When Si substituting for As (site 2 of 2) in La6GeAs3S2 (space group P-1) (1 in 9) is calculated with PET-OMat-S (machine-learned potential), the substitution energy is 2.0 eV. When BaPdLiZn (space group R3m) is calculated with HSE, the N(E) within ~0.4 eV of EF is 0.482 states/eV per atom. We ran HSE on Na substituting for Rb in Cs3RbBr4 (space group I4/mmm) (1 in 5) and found that its computed largest Eg near the Fermi energy is 5.266 eV and its computed HOMO-LUMO gap is 5.266 eV. We ran HSE on the (112̄0) surface plane of ZnSe (space group R3m, No. 160) (6.0 Å thin film) and found that its ionization energy is 6.5 eV. As measured, ZnSe (F-43m) has an ionisation energy of 6.7 eV (approximate). When Zr3Pt2NiGe3 (space group Imm2) is calculated with MACE-MPA-0 (machine-learned potential), the volume per atom is 19 A^3/atom. We ran GGA-PBEsol on Si substituting for Sn (next to 4 Ge) in SnGe (space group R-3m) (1 in 16) and found that its substitution energy is 0.2 eV. When the (101̄0) surface plane of Ga₅IrZr₃ (space group P6̄2m, No. 189) (23.0 Å thin film) is calculated with HSE (remark: doubtful: it includes the strain energy of another functional's geometry), the surface energy is 1.5 J/m2. When OsRb₂F₆ (space group P3̄m1, No. 164) is calculated with r2SCAN+rVV10, the largest atomic spin magnetic moment is 1.192 μB. When In₂Rb₂Se₃S (space group Pm, No. 6) is calculated with GGA-PBEsol, the CBM effective mass is 0.14 m_e. We ran HSEsol on the (010) surface plane of Zn₃Hg₂Te₅ (space group Cm, No. 8) (6.6 Å thin film) and found that its computed E_gap is 2.0 eV. When the point defect Ni_Rh in Co₂RhNb₂ (space group P4/mbm, No. 127) (1 out of 6) is calculated with SG4, the N(E) within ~0.4 eV of EF is 0.871 states/eV per atom. When the (001) surface plane of CoZr₂Sc (space group Pnma, No. 62) (8.5 Å thin film) is calculated with GGA-PBEsol, the WF is 3.9 eV. When the neutral point defect Au_Zn (site 4 of 7) in Zn₁₃Au₃ (space group Amm2, No. 38) (32-site supercell) is calculated with r²SCAN (remark: doubtful), the N(E) within ~0.4 eV of EF is 0.248 states/eV per atom. When Pd₆NbMg (space group P4/mmm, No. 123) is calculated with DFT-LDA, the N(E) within ~0.4 eV of EF is 0.558 states/eV per atom. When the point defect Cd_In (next to 1 Ag, 6 In and 4 Ni) in In₉AgNi₅ (space group P31m, No. 157) (11.1% Cd doping) is calculated with r²SCAN, the N(E) within ~0.4 eV of EF is 0.325 states/eV per atom. We ran r²SCAN on the point defect Cd_Tl in HgTlCl₃ (space group Pnma, No. 62) (1 out of 8) and found that its a-axis length is 9.284 angstrom, its length of lattice vector b is 4.357 angstrom, its unit cell dimension c is 14.16 angstrom and its relative change in volume per atom is 0.310 %. We ran r²SCAN on the (110) surface plane of AlNiRuMg (space group F4̄3m, No. 216) (16.8 Å thin film) and found that its mean nearest-neighbour (NN) spacing is 2.538 angstrom, its film thickness measured between the outermost atomic centers is 15.36 angstrom and its closest atom–atom distance is 2.462 angstrom. We ran MS0 on Zr2PbO2 (space group I4/mmm) (remark: doubtful: it includes the strain energy of another functional's geometry) and found that its ΔHf is -2.3 eV/atom. We ran PET-OMat-S (machine-learned potential) on the point defect S_N in Nb₂CN (space group Cmc2₁, No. 36) (1 out of 8) and found that its substitution energy is 0.9 eV. We ran HSE on GaCrV₆ (space group Pm3̄, No. 200) and found that its N(E) within ~0.4 eV of EF is 0.717 states/eV per atom. When CoAuS₂ (space group P2/c, No. 13) is calculated with HSE, the computed E_gap is 0.8 eV. When the point defect Al_Si (site 2 of 4) in Sn₄Si₄C₅Ge₃ (space group P1, No. 1) (1 out of 8) is calculated with v2-sregTM, the N(E) within ~0.4 eV of EF is 0.087 states/eV per atom. When the neutral point defect In_Ga in GaIn₂N₃ (space group P31m, No. 157) (36-atom supercell, referenced to the pure elements) is calculated with DFT-LDA (remark: doubtful: it includes the strain energy of another functional's geometry), the ΔEf is 0.9 eV. We ran HSE on the (001) surface plane of Co₈Ir (space group I4/mmm, No. 139) (3.5 Å thin film) and found that its computed E_gap is 0.0 eV.